Simulation summary

Compound & Space group & Case & Method & Remark & Result & lab value \\
\hline
Ga2NAs & P3m1 & (11-20) surface, 7.3 Å film & DFT-PBE & - & ionization energy 4.98 eV & - \\
ordered Al0.5In0.5 & P4/mmm, #123 & (101)-oriented surface, 10.3 Å thick film & DFT-PBE & - & work function 3.85 eV & - \\
Ga2TeSe & P3m1 & neutral Ga-on-Te antisite (site 1 of 2), 32-atom cell, from the pure elements & DFT (LDA) & doubtful: it includes the strain energy of another functional's geometry & defect formation energy 2.02 eV & - \\
ReSSe & P-3m1, #164 & - & DFT (LDA) & - & density of states within about 0.2 eV of the Fermi level 0.562 states/eV per atom & - \\
PbS & P63mc & (11-20) surface, 8.2 Å film & revPBE & - & electron affinity 3.26 eV & PbS (Fm-3m): electron affinity = 4.6 eV (300 K) \\
MoSSe & P-6m2, #187 & neutral vacancy on the S sublattice, relative to the pure elements, supercell of 24 atoms & PBE+D3(BJ) & - & defect formation energy 3.52 eV & - \\
TiTaRuCo & P4mm & Ni substituting for Co, 25% Ni & DFT-PBEsol & - & lattice constant a 3.027 Å; lattice constant c 6.157 Å; mean distance from the doped site to its 14 nearest neighbours 2.804 Å; change in volume per atom 0.107 % & - \\
ScZnAlO4 & R3m, #160 & - & DFT-PBEsol & - & volume 10.7 Å³/atom & - \\
Nb3MoN4 & Pmm2, #25 & - & DFT-PBEsol & - & density of states within about 0.4 eV of the Fermi level 0.249 states/eV per atom & - \\
ordered Sc0.5In0.5N & Pmmn, #59 & - & PET-MAD-S 1.6 (machine-learned potential) & - & volume 11.9 Å³/atom & - \\
Al2GaF9 & P-3m1, #164 & - & HSE06@PBE & - & calculated band gap 8.63 eV & - \\
ordered Ga0.4Al0.6 & C2/m, #12 & (010)-oriented surface, 5.9 Å thick film & DFT-r2SCAN & doubtful: it includes the strain energy of another functional's geometry & surface energy 0.78 J/m2 & - \\
Zr2PbSi & Pmn21, #31 & - & MACE-MPA-0 (machine-learned potential) & - & volume 21.4 Å³/atom & - \\
La6In2CO & P4/mmm & Ba substituting for La (next to 2 C), 3.33% Ba & DFT-r2SCAN & - & density of states within about 0.4 eV of the Fermi level 0.567 states/eV per atom & - \\
ordered MoS1.25Se0.75 & Pm, #6 & - & GFN1-xTB (tight binding) & doubtful: it relaxed to a cell whose proportions differ from the given one's by over 8% & calculated band gap 0.92 eV & - \\
ordered PbS0.8Te0.2 & R-3m, #166 & (11-20)-oriented surface, 8.6 Å thick film & DFT-PBE & - & calculated smallest direct gap 1.343 eV & - \\
Hf2ZrS4Se2 & Cm, #8 & - & HSE06@PBE & - & calculated band gap 1.42 eV & - \\
HfZrTi4N6 & C2/m & neutral N vacancy (next to 1 Hf, 3 Ti and 2 Zr), 24-atom cell & DFT-r2SCAN & - & mean outward shift of the defect site's first shell of neighbours 0.044 Å; largest shift of a host atom 0.083 Å & - \\
MgZnSiO4 & Imma, #74 & In substituting for Si, 1/8 substitution & r2SCAN+rVV10 & doubtful: it includes the strain energy of another functional's geometry & substitution energy 4.51 eV & - \\
ordered Hf0.6Zr0.4N & R-3m, #166 & neutral vacancy on the Hf sublattice (site 1 of 2), 40 atoms per supercell & r2SCAN+rVV10 & - & density of states within about 0.4 eV of the Fermi level 0.273 states/eV per atom & - \\
brucite-type H2FeO2 & - & - & HSE03 & - & net moment 0.80 μB/atom & - \\
In2AlAs3 & Imm2, #44 & - & HSE06@PBE & - & calculated smallest direct gap 1.072 eV & - \\
ordered Mg0.25Cd0.75S & Pm-3m, #221 & - & HSE03 & - & calculated band gap 1.00 eV & - \\
WSSe & R3m, #160 & sheet, 3L & PBE+D3(BJ) & doubtful: the gap is so narrow that the bands may be inverted & hole mass (harmonic mean over directions) 1.082 m_e & - \\